1. amorphous form of InGaZnO4, O atom (neighbours Ga at 1.91 Å (which has 5 O), In at 2.06 Å (5 O), In at 2.12 Å (3 O); 3.34 Å from the defect) at an O vacancy holding one H (charge 0; as H on metal; the missing O was bonded to 2 In and 1 Zn; nearest metals In at 1.9 Å, In at 2.2 Å, Zn at 2.4 Å, Ga at 3.4 Å and Ga at 3.6 Å): r²SCAN (remark: not checked against measurements; a learned potential made the glass; it may ionize in a larger cell; this form is never the stable one in HSE06) isotropic ¹⁷O hyperfine coupling -83.0 MHz, principal ¹⁷O hyperfine value (smallest in size) -75.0 MHz, principal ¹⁷O hyperfine value (middle in size) -75.0 MHz, principal ¹⁷O hyperfine value (largest in size) -98.0 MHz
2. P impurity at the hcp Ru (11-22)[1-100] symmetric tilt GB, Ru-site substitution, solute areal density 4.23 nm⁻²: r²SCAN shortest P-Ru distance 2.42 Å, Bader charge of the P solute -0.32 e, expansion normal to the boundary, relative to the clean one -0.08 Å
3. ferroelectric LiTaO3 (R3c), interstitial Ni: HSE (remark: a lower state may be missing; less sure for a partly filled d or f shell; a charge may not be stable; the host's gap is unsure; this method missed its lab check) transition level above valence band (+4/+3) 1.38 eV, transition level below conduction band (+4/+3) 4.11 eV, transition level above valence band (+3/+2) 1.46 eV, transition level below conduction band (+3/+2) 4.03 eV, transition level above valence band (+2/+1) 4.49 eV, transition level below conduction band (+2/+1) 1.00 eV
4. organosilicate glass (SiCOH) with CH2 as a quarter of its bridges (modelled as Si32C16O48H32), one CO2 molecule, at one cell's lowest site, centred 2.7 Å from the nearest atom of the undisturbed glass, closest contact O to H 2.53 Å, at rest: r2SCAN+rVV10 (remark: the glass is a bond-switching model) harmonic wavenumber of the guest with the glass held still (highest mode) 2410 cm-1, harmonic wavenumber of the guest with the glass held still (2nd highest mode) 1350 cm-1, harmonic wavenumber of the guest with the glass held still (3rd highest mode) 650 cm-1, harmonic wavenumber of the guest with the glass held still (4th highest mode) 630 cm-1, harmonic wavenumber of the guest with the glass held still (5th highest mode) 100 cm-1, harmonic wavenumber of the guest with the glass held still (6th highest mode) 90 cm-1